DFT results

With LDA on PBEsol geometries, we obtain for amorphous Ti45C30N25 (melt-quenched) (remark: some light atoms bonded to each other; a learned potential made the glass) a density of states at the Fermi level of 0.38 states/(eV atom).

Calculations on a freestanding [100]-oriented nanowire, 0.63 nm in diameter, of tetragonal Ta2Si (I4/mcm) (12 atoms/cell, cell formula Ta8Si4) with PBEsol on rescaled r²SCAN geometries yield a density of states at the Fermi level of 0.832 states/(eV atom).

Calculations on a substrate-free layer, 1.95 nm thick, parallel to the (100) plane of cubic OsAl (Pm-3m) (13-atomic-layer slab with two Al-terminated surfaces) with PBEsol on rescaled r²SCAN geometries yield a density of states at the Fermi level of 0.561 states/(eV atom).

With PBEsol + non-self-consistent spin-orbit coupling on rescaled r²SCAN geometries, we obtain for a substrate-free layer, 2.93 nm thick, parallel to the (100) plane of cubic HfN (Fm-3m) (13-layer slab) a density of states at the Fermi level of 0.281 states/(eV atom).

With r²SCAN on PBEsol geometries, we obtain for randomly placed Re atoms on Ti sites in TiSi2 (Fddd) (11.9 per 100 lattice sites, or 36% of the Ti sites) a density of states at the Fermi level of 0.32 states/(eV atom).

Calculations on a freestanding [010]-oriented nanowire, 1.33 nm in diameter, of orthorhombic IrSi (Pnma) (32 atoms/cell, cell formula Ir16Si16) with r2SCAN yield a density of states at the Fermi level of 0.533 states/(eV atom).

With PBEsol + non-self-consistent spin-orbit coupling on rescaled r²SCAN geometries, we obtain for a freestanding [10-10]-oriented nanowire, 0.74 nm in diameter, of trigonal Pd2Al3 (P-3m1) (20 atoms/cell, cell formula Al12Pd8) (remark: partly reconstructed from the ideal cut; a lower structure may have been missed) a density of states at the Fermi level of 0.510 states/(eV atom).

With LDA on PBEsol geometries, we obtain for the amorphous phase of Mo54Si36N10 (quenched from the melt) (remark: a learned potential made the glass) a density of states at the Fermi level of 0.59 states/(eV atom).

Calculations on a substrate-free layer, 1.09 nm thick, parallel to the (112) plane of tetragonal NbP (I41md) (10-atomic-layer slab, asymmetric termination, ordered N adsorption on the Nb-terminated top side at a coverage of 3.4 × 10¹⁴ atoms/cm²) with PBEsol + non-self-consistent spin-orbit coupling on rescaled r²SCAN geometries (remark: functionals differ widely on its moments) yield a DOS at EF per conductor atom of 0.407 states/(eV atom).

Calculations on the amorphous phase of Ti72Al18C10 (quenched from the melt) with LDA on PBEsol geometries (remark: a learned potential made the glass) yield a density of states at the Fermi level of 1.1 states/(eV atom).

Calculations on a substrate-free layer, 0.93 nm thick, parallel to the (0001) plane of hexagonal Ti (P63/mmc) (4-layer slab) with RPBE on rescaled r²SCAN geometries (remark: the relaxation wasn't fully converged; functionals differ widely on its moments) yield a density of states at the Fermi level of 1.70 states/(eV atom).

Calculations on randomly distributed Zr vacancies in hexagonal Zr4Al3 (P6/mmm) (6.2 per 100 lattice sites, i.e. 11% of the Zr sublattice, ferromagnetic initialization) with r²SCAN on PBEsol geometries (remark: many defects may have changed form on relaxing; this functional tends to overestimate metals' moments; relaxed without spin) yield a density of states at the Fermi level of 0.58 states/(eV atom).

With RPBE on rescaled r²SCAN geometries, we obtain for a freestanding [10-10]-oriented nanowire, 0.58 nm in diameter, of hexagonal NbSi2 (P6222) (15 atoms/cell, cell formula Nb5Si10) (remark: partly reconstructed from the ideal cut) a density of states at the Fermi level of 0.512 states/(eV atom).

With PBEsol on rescaled r²SCAN geometries, we obtain for a substrate-free layer, 0.83 nm thick, parallel to the (110) plane of cubic PtAl2 (Fm-3m) (4-layer slab) a density of states at the Fermi level of 0.424 states/(eV atom).

Calculations on a substrate-free layer, 1.75 nm thick, parallel to the (100) plane of cubic CoSi (P213) (32 atomic planes, top and bottom both Co/Si-terminated, each 0.87 Å from the next Co/Si layer inward as cut, ordered overlayer of 5.2 N adatoms per nm² on the upper surface) with r2SCAN (remark: magnetic here, unlike the bulk, perhaps spuriously; functionals differ widely on its moments) yield a DOS at EF per conductor atom of 0.250 states/(eV atom).

Calculations on random substitution of aluminum by titanium in cubic NiAl (Pm-3m) (Al-site fraction 24%, overall site fraction 11.8/100) with r²SCAN on PBEsol geometries yield a density of states at the Fermi level of 0.46 states/(eV atom).

With LDA on PBEsol geometries, we obtain for the amorphous phase of Ta72Al18C10 (quenched from the melt) (remark: a learned potential made the glass) a density of states at the Fermi level of 0.69 states/(eV atom).

Calculations on a substrate-free layer, 3.06 nm thick, parallel to the (100) plane of cubic RuSi (Pm-3m) (21-atomic-layer slab with two Si-terminated surfaces) with RPBE on rescaled r²SCAN geometries yield a density of states at the Fermi level of 0.289 states/(eV atom).

Calculations on a free-standing 0.52 nm thick (010) film of PdSi (Pnma) (3 atomic layers) with PBEsol on rescaled r²SCAN geometries yield a density of states at the Fermi level of 0.342 states/(eV atom).

With r²SCAN on PBEsol geometries, we obtain for random substitution of cobalt by rhodium in cubic CoSi2 (Fm-3m) (Co-site fraction 9%, overall site fraction 2.9/100) a density of states at the Fermi level of 0.30 states/(eV atom).

Calculations on the amorphous phase of Ti48Si12O40 (quenched from the melt) with LDA on PBEsol geometries (remark: a learned potential made the glass) yield a density of states at the Fermi level of 0.56 states/(eV atom).